DFT results

We ran PBEsol on Sr<sub>2</sub>NiF<sub>6</sub> (space group P-3m1) and found that its second-order elastic constant C<sub>44</sub> is 39.52 GPa, its maximum phonon frequency at Γ (simulation cell) is 489.0 cm-1, its maximum spin magnetic moment on a single atom is 1.658 μ_B, its Poisson's ratio (Voigt–Reuss–Hill average) is 0.313, its polycrystalline longitudinal sound velocity is 5.192 km s⁻¹ and its speed of sound (shear waves, polycrystal) is 2.710 km s⁻¹.

We ran PBEsol on Si<sub>5</sub>C<sub>3</sub> (space group I-42m) and found that its second-order elastic constant C<sub>44</sub> is 163.2 GPa, its Poisson's ratio (Voigt–Reuss–Hill average) is 0.199, its empirically estimated Vickers hardness is 19.35 GPa, its polycrystalline longitudinal sound velocity is 10.76 km s⁻¹, its speed of sound (shear waves, polycrystal) is 6.594 km s⁻¹ and its Θ<sub>D</sub> (elastic) is 935.6 K.